First-principles data

Formula & Space group & Functional & Spin-conserving Eg^dir (G0W0/HSE06) [eV] & CBM exchange splitting (G0W0, HSE06 starting point) [eV] & Eg (G0W0/HSE06) [eV] & Valence band edge spin splitting (HSE06+G0W0) [eV] \\
\hline
O6 Si2 V1 & C2/c, monoclinic & G0W0 from HSE06 & 3.56 & 0.59 & 3.53 & 1.79 \\